Calculated properties

Formula, Symmetry, Case, Theory, Result
Sr2(O2)F2 (110) surface, No. 12, SrF termination above O, r²SCAN, "surface relaxation Δz of the outer Sr atoms (relative to the slab center, outward positive) -0.14 angstrom; surface relaxation Δz of the outer F atoms (relative to the slab center, outward positive) 0.64 angstrom"
HfGe2O6 (100) surface, No. 15, "O termination above Ge, O and O", r²SCAN, "surface relaxation Δz of the outer O atoms (relative to the slab center, outward positive) 0.05 angstrom"
Ag3HfF7, Cm, "(010) surface, ending in AgF over F", r²SCAN, "surface relaxation Δz of the outer F atoms (relative to the slab center, outward positive) -0.07 angstrom; surface relaxation Δz of the outer Ag atoms (relative to the slab center, outward positive) -0.30 angstrom"
Ca3Ga4 (001) surface, No. 71, Ca termination above Ga, r²SCAN, "surface relaxation Δz of the outer Ca atoms (relative to the slab center, outward positive) 0.00 angstrom"
RhSb2, P21/c, "(001) surface, ending in Sb over Sb and Rh", r²SCAN, "surface relaxation Δz of the outer Sb atoms (relative to the slab center, outward positive) -0.24 angstrom"
layered perovskite K2MnF4 (001) surface, -, F termination above K, r²SCAN+U, "surface relaxation Δz of the outer F atoms (relative to the slab center, outward positive) -0.01 angstrom"
Al2GeO5 (110) surface, No. 63, 2 O termination above O, r²SCAN, "surface relaxation Δz of the outer O atoms (relative to the slab center, outward positive) 0.00 angstrom"
CrF4 (100) surface, No. 15, F termination above F and CrF, r²SCAN+U+rVV10, "surface relaxation Δz of the outer F atoms (relative to the slab center, outward positive) -0.01 angstrom"
BaTeS3 (100) surface, No. 62, Te termination above 3 S, r²SCAN+rVV10, "surface relaxation Δz of the outer Te atoms (relative to the slab center, outward positive) -0.07 angstrom"
Ba2GeAs2 (010) surface, No. 14, Ba termination above Ba and 2 As, r²SCAN+rVV10, "surface relaxation Δz of the outer Ba atoms (relative to the slab center, outward positive) -0.12 angstrom"
Ca2Sb2S5 (10-1) surface, No. 14, Ca termination above S, r²SCAN+rVV10, "surface relaxation Δz of the outer Ca atoms (relative to the slab center, outward positive) -0.26 angstrom"
Ba(OH)Br, Pnma, "(100) surface, ending in H over Ba", r²SCAN, "surface relaxation Δz of the outer H atoms (relative to the slab center, outward positive) -0.43 angstrom"
ScTi2N3 (001) surface, No. 71, a half layer of ScN termination above TiN, r²SCAN, "surface relaxation Δz of the outer N atoms (relative to the slab center, outward positive) -0.16 angstrom; surface relaxation Δz of the outer Sc atoms (relative to the slab center, outward positive) -0.13 angstrom"
NiAs-type NiBi (10-10) surface, -, Bi termination above 2 Ni, r²SCAN, "surface relaxation Δz of the outer Bi atoms (relative to the slab center, outward positive) -0.11 angstrom"
BiCoSeO6, P-31c, "(0001) surface, ending in half a plane of Bi over 3 O", r²SCAN+U, "surface relaxation Δz of the outer Bi atoms (relative to the slab center, outward positive) -0.40 angstrom"
Sr13Rh2, P-1, "(132) surface, ending in Sr (out of Sr9Rh2) over 2 Sr, Sr8Rh2 (out of Sr9Rh2) and 2 Sr", r²SCAN, "surface relaxation Δz of the outer Sr atoms (relative to the slab center, outward positive) -0.07 angstrom"
wolframite InTaO4 (001) surface, -, O termination above O and InTa, r²SCAN, "surface relaxation Δz of the outer O atoms (relative to the slab center, outward positive) -0.11 angstrom"
Ba6Bi3O (010) surface, No. 36, 2 Ba termination above Ba, r²SCAN+rVV10, "surface relaxation Δz of the outer Ba atoms (relative to the slab center, outward positive) -0.25 angstrom"
Hg2CdTe2Se (100) surface, No. 36, HgTe termination above CdSe, r²SCAN+rVV10, "surface relaxation Δz of the outer Hg atoms (relative to the slab center, outward positive) -0.61 angstrom; surface relaxation Δz of the outer Te atoms (relative to the slab center, outward positive) 0.23 angstrom"
half-Heusler HfRuSb (100) surface, -, a half layer of Ru termination above HfSb, r²SCAN, "surface relaxation Δz of the outer Ru atoms (relative to the slab center, outward positive) -0.23 angstrom"
KP (011) surface, No. 19, K termination above K and K, r²SCAN+rVV10, "surface relaxation Δz of the outer K atoms (relative to the slab center, outward positive) -0.03 angstrom"
CdSb2 (110) surface, No. 33, Cd termination above CdSb2, r²SCAN+rVV10, "surface relaxation Δz of the outer Cd atoms (relative to the slab center, outward positive) -1.05 angstrom"
LiBa2GaS4 (10-4) surface, No. 11, a half layer of LiBa2GaS4 termination above LiBa2GaS4, r²SCAN+rVV10, "surface relaxation Δz of the outer S atoms (relative to the slab center, outward positive) 0.04 angstrom; surface relaxation Δz of the outer Li atoms (relative to the slab center, outward positive) -0.54 angstrom; surface relaxation Δz of the outer Ba atoms (relative to the slab center, outward positive) -0.15 angstrom; surface relaxation Δz of the outer Ga atoms (relative to the slab center, outward positive) -0.58 angstrom"
Sr3PdIrO6, C2/c, "(010) surface, ending in Sr2O2 over Sr", r²SCAN, "surface relaxation Δz of the outer Sr atoms (relative to the slab center, outward positive) -0.16 angstrom; surface relaxation Δz of the outer O atoms (relative to the slab center, outward positive) -0.01 angstrom"